{"compound": "L21 Co2MnGa", "system": "Au at the Mn position, 1 in 8", "method": "DFT-r2SCAN", "cell parameter a [Å]": 5.722, "mean dopant-site bond length (CN = 8) [Å]": 2.504, "volumetric strain based on volume per atom [%]": 2.368}